Within HSE06, a zinc-for-tin substitution (Zn_Sn) in hexagonal Y₅Sn₃ (space group P6₃/mcm, #193) (sublattice concentration 1/12) is found to have an energy of substitution of 1.82 eV. Zn substituting for Ag in Mg4RhAg (space group P4/mmm) (1 in 4) was studied in r2SCAN (remark: doubtful), where its energy of substitution equals 0.33 eV. Within r2SCAN, a gallium-for-antimony substitution (Ga_Sb) in NiAs-type cobalt monoantimonide (sublattice concentration 1/16) is found to have an energy of substitution of 0.33 eV. Within r2SCAN+D3(BJ), a nitrogen-for-sulfur substitution (N_S) in trigonal ZrSn₂S₆ (space group P-31m, #162) (sublattice concentration 1/18) is found to have an energy of substitution of 2.74 eV. Within PET-OMat-S (machine-learned potential), a silver-for-titanium substitution (Ag_Ti) in tetragonal PTO (sublattice concentration 1/8) (remark: doubtful: it relaxed to a cell whose proportions differ from the given one's by over 8%) is found to have an energy of substitution of 10.46 eV. Within LDA, Ga substituting for Mg (site 2 of 2) in Mg2SnSiAs4 (space group I-4) (1 in 10) (remark: doubtful: it includes the strain energy of another functional's geometry) is found to have an energy of substitution of 1.44 eV. A sulfur-for-boron substitution (S_B) in hexagonal Pt₃B (space group P6₃22, #182) (sublattice concentration 1/6) was studied in PBEsol (remark: doubtful), where its energy of substitution equals 1.83 eV. A lanthanum-for-strontium substitution (La_Sr) in monoclinic SrPdIn₄ (space group P2₁/m, #11) (sublattice concentration 1/4) was studied in PET-OMat-S (machine-learned potential), where its energy of substitution equals -0.46 eV.